Crystal; Symmetry; Method; Remark; Result
BaGeN2; P4/nmm; SevenNet-0 (machine-learned potential); -; lowest optical phonon at the zone centre (negative if imaginary) 73.93 cm⁻¹
Ta3Ru4Cu; Pmmm; rev-vdW-DF2; doubtful: it includes the strain energy of another functional's geometry; formation energy -0.3 eV/atom
BaKP; F-43m; DFT-PBEsol; -; "lowest optical phonon at the zone centre (negative if imaginary) 116.5 cm⁻¹; birefringence (extraordinary less ordinary index) 0.000"
YNaAs2O7; C2; WC; -; volume 15 Å³/atom